First-principles data

With RPA, on RPBE's structures, we obtain for the (010) copper zinc silicon sulfide surface in Pmn2_1, No. 31 (sites: 1) a CO adsorption energy (RPA) of -0.50 eV. Calculations on Y5Se2S5 in C2/m with DFT-PBEsol yield a ΔH_f of -2.09 eV atom⁻¹. With DFT-r2SCAN, we obtain for the (20-21) surface of WRh3 in P63/mmc a workfunction of 4.94 eV. Calculations on the (001) WNi5Cu3 surface in Pmmn, No. 59 with DFT-r2SCAN (remark: on (001), next to Cu) yield a r²SCAN barrier height ΔE‡ for dissociating adsorbed H2O of 0.81 eV, a r2SCAN H2O(g) dissociative chemisorption barrier of 0.29 eV, a r2SCAN energy of H2O fragments coadsorbed on neighboring sites of -0.91 eV and a transition-state (TS) energy for H2O splitting at the r2SCAN level of 0.29 eV. With DFT-r2SCAN, we obtain for Os2MnSi in Fm-3m, No. 225 an atomic volume of 12.9 Å^3/atom. With DFT-r2SCAN, we obtain for the (141) TaNb2B4 surface in Immm, No. 71 a specific surface energy of 2.97 J/m2. Calculations on the (201) surface of Cs4Bi2O5 in C2/m with r2SCAN+rVV10 (remark: may be polar) yield a specific surface energy of 0.32 J/m2. Calculations on Mg2SnSiAs4 in I-4, No. 82 with DFT-HSE06 yield a theoretical direct gap E_g^dir of 1.89 eV. Calculations on Hf2Bi in I4/mmm, No. 139 with r2SCAN+rVV10 yield a ΔH_f of -0.16 eV atom⁻¹. With DFT-r2SCAN, we obtain for Y2Cu2In in P4/mbm an atomic volume of 21.1 Å^3/atom. With derived from the study of a defect (r2SCAN, against HSE06's band edges), and from the study of self-trapping (r2SCAN, with the carrier's self-interaction removed), we obtain for Mg2Sc2O5 in Cmcm, No. 63 an energy change on substituting a proton for a hole of -1.31 eV. With DFT-r2SCAN, we obtain for CdAl2GeAs4 in I-42m, No. 121 a theoretical density of 4.67 g cm⁻³ and a crystal binding energy relative to isolated atoms of 3.33 eV atom⁻¹. Calculations on SrBiO3 in R-3, No. 148 with DFT-r2SCAN yield an area-weighted mean surface energy from the Wulff construction of 0.67 J/m2, a flatness of the equilibrium crystal habit of 1, a Wulff shape elongation of 1.04, an equilibrium morphology sphericity of 0.95 and a 5 nm particle formation energy of -1.890 eV atom⁻¹. With DFT-r2SCAN, we obtain for the (010) surface of Ni5N in Cmmm a r2SCAN molecular adsorption energy of H2O of -0.21 eV. With DFT-r2SCAN, we obtain for VMnCo2 in Fm-3m, No. 225 an atomic volume of 11.9 Å^3/atom. Calculations on the (0001) NiCu4Ge surface in P-3m1, No. 164 with DFT-r2SCAN yield an E_ad of H using r²SCAN of -0.09 eV, an E_ad of Cl using r²SCAN of -1.37 eV and a r2SCAN-calculated ΔΔE_ads(H − Cl) of 1.28 eV.